Ag on W's site in 2H-WSe2 (space group P63/mmc) was studied in DD-RSH-CAM, where its minimum Ag–Se interatomic distance in charge state +1 equals 2.61 angstrom, its Ag off-site displacement, q = +1 equals 0.29 angstrom, its minimum Ag–Se interatomic distance in charge state 0 equals 2.56 angstrom, its Ag off-site displacement, q = 0 equals 0.44 angstrom, its minimum Ag–Se interatomic distance in charge state -1 equals 2.60 angstrom and its Ag off-site displacement, q = -1 equals 0.39 angstrom.